Computed values

When Mo2NiAl5 (P4/mmm) is calculated with BLYP, the DOS near EF (about ±0.4 eV) is 0.662 states/eV per atom. When Pd4Ni2Si5Ge3 (Cm) is calculated with DFT (r2SCAN), the mean atomic volume is 15.3 Å3/atom. We ran DFT-PBEsol on a SrPS4(001) slab (P-1) (film thickness 14.9 Å) and found that its electron affinity is 3.78 eV. We ran DFT (r2SCAN) on a neutral Sn vacancy defect in CsSnSb (C2/m) (simulation box of 36 atoms) and found that its DOS near EF (about ±0.4 eV) is 0.272 states/eV per atom. We ran SG4 on SrLa2Sn2 (P4/mbm) and found that its theoretical electronic band gap is 0.00 eV. We ran DFT-PBEsol on Ta6RhSb (P-4m2) and found that its mean atomic volume is 17.4 Å3/atom. We ran DFT-PBEsol on Ga4GeSb2Te (I-42m) and found that its theoretical energy separation between the highest filled and lowest empty states is 0.070 eV. We ran DFT-PBEsol on a LaPd2Ga(10-10) slab (P63/mmc) (film thickness 11.4 Å) and found that its surface formation energy is 1.53 J/m². We ran DFT-PBEsol on magnesium carbodiimide (I-42d) (remark: doubtful) and found that its hole eff. mass (directional harmonic avg.) is 3.819 m_0. When a neutral Zr antisite on the Y site in Y4ZrN5 (I4/m) (30-atom simulation cell, with respect to the elemental phases) is calculated with hybrid DFT (HSE06) (remark: doubtful: it includes the strain energy of another functional's geometry), the E_form is 0.25 eV. We ran PBEsol+DMFT on Cr2Co5NiS8 (I-4m2) and found that its theoretical electronic band gap is 0.00 eV. When a neutral As antisite on the Al site (site 4 of 7) in InAl7P6As2 (Cm) (32-atom simulation cell, with respect to the elemental phases) is calculated with DFT (LDA) (remark: doubtful: it includes the strain energy of another functional's geometry), the E_form is 2.48 eV. We ran hybrid DFT (HSE06) on La3Ir3Ga2 (Cmcm) (remark: doubtful: it includes the strain energy of another functional's geometry) and found that its E_f is -0.81 eV/atom. We ran r2SCAN-L on a freestanding sheet of WMoSe2Te2 (Cm) (1L) (remark: doubtful: it includes the strain energy of another functional's geometry) and found that its E_f is -0.38 eV/atom. We ran DFT-PBEsol on a thin (101)-oriented layer of Au2SiTe4 (film thickness ~10 Å, plane indexed on the ordered lattice) and found that its unit cell dimension a is 5.782 angstrom, its unit-cell parameter b is 13.34 angstrom, its mean nearest-neighbour (NN) spacing is 2.558 angstrom and its geometric thickness (center to center of the outermost atoms) is 9.188 angstrom. When a neutral Sr vacancy defect in SrCr2As2 (I4/mmm) (simulation box of 25 atoms) is calculated with vdW-DF-C09 (remark: not the ground state), the DOS near EF (about ±0.4 eV) is 0.663 states/eV per atom, the spin polarization near EF is -14.14 %, the total spin moment ms of the cell is 24.71 Bohr magnetons and the maximum atom-resolved spin moment is 2.608 Bohr magnetons. When LiLa2O3H (Immm) is calculated with hybrid DFT (HSE06), the theoretical electronic band gap is 3.15 eV. When an In2AlPAs2(100) slab (I-4m2) (film thickness 4.2 Å) is calculated with DFT (LDA) (remark: doubtful: it includes the strain energy of another functional's geometry), the surface formation energy is 0.68 J/m². When RhCo4Ga5 (P4/mmm) is calculated with r2SCAN+rVV10, the DOS near EF (about ±0.4 eV) is 0.427 states/eV per atom, the spin polarization near EF is 15.33 % and the maximum atom-resolved spin moment is 0.637 Bohr magnetons. When a neutral Ga vacancy defect (site 2 of 3) in Ga5Al3AsSb7 (Pmm2) (simulation box of 32 atoms) is calculated with optB86b-vdW, the theoretical energy separation between the highest filled and lowest empty states is 0.000 eV. We ran DFT (r2SCAN) on a Cs dopant on a K site (site 2 of 2) in K2Li4AsSb (Pmm2) (1/8 substitution) and found that its unit cell dimension a is 4.614 angstrom, its unit-cell parameter b is 6.938 angstrom, its lattice constant c is 6.518 angstrom, its doped-site bond distance d_avg, averaged over the 12 nearest neighbours is 3.704 angstrom and its lattice volume change on a per-atom basis is 2.478 %. We ran EV93 on K2CdSiTe4 (I-42m) and found that its orientationally averaged electronic relative permittivity εr,∞ is 5.898 and its static refractive index n(0) averaged over directions is 2.429. When InSn2Se4 (I-42d) is calculated with PET-MAD-S 1.6 (machine-learned potential), the elastic constant C11 is 64.74 GPa, the elastic constant C12 is 22.06 GPa, the elastic constant C13 is 21.16 GPa, the elastic constant C33 is 48.61 GPa and the elastic constant C44 is -3.23 GPa. When C substituting for N (site 1 of 4) in GeSiN2O (Pc) (1 in 16) is calculated with hybrid DFT (HSE06), the substitution energy is 3.25 eV.